DFT results

## NH2 on Si-terminated t-WSi2(112), slab area 1.24 × 10⁻¹⁴ cm² per cell
optB88-vdW//rev-vdW-DF2 results
remark: not checked against measurements; the surface itself rearranges; may be far too high, as forms that rebuild the surface were set aside
mean reaction energy per adsorbate for forming the adlayer from NH3(g) and H2(g), at 16.9 nm⁻²: -0.22 eV

## atomic Ir overlayer on the Al-Ir co-terminated (110) face of IrAl, slab area 1.02 × 10⁻¹⁴ cm² per cell
optB88-vdW//rev-vdW-DF2 results
remark: not checked against measurements; lies above a mixture of thinner and denser layers in rev-vdW-DF2
E_f per adsorbate at 3.9 nm⁻² (average, referenced to bulk Ir): 1.12 eV
E_f per adsorbate at 5.9 nm⁻² (average, referenced to bulk Ir): 1.06 eV
E_f per adsorbate at 7.8 nm⁻² (average, referenced to bulk Ir): 0.79 eV
E_f per adsorbate at 9.8 nm⁻² (average, referenced to bulk Ir): 0.69 eV
E_f per adsorbate at 11.7 nm⁻² (average, referenced to bulk Ir): 0.55 eV
E_f per adsorbate at 13.7 nm⁻² (average, referenced to bulk Ir): 0.44 eV